First-principles data

[HISS] orthorhombic NbRb3S2Te2 (Fmm2): atomic volume = 39.2 Å3/atom
[PET-OMat-S (machine-learned potential)] hexagonal AlMgB4 (P6/mmm): atomic volume = 9.0 Å3/atom